Calculated properties

* SrZn2Ge2 [I4/mmm]: DFT-r2SCAN net spin moment 0.00 μB/atom
* hexagonal Be$_{2}$Pd$_{3}$Ca [P6/mmm, No. 191]: DFT-PBEsol mass per unit volume 7.10 g/cm^3, DOS at the Fermi level 0.27 per eV per atom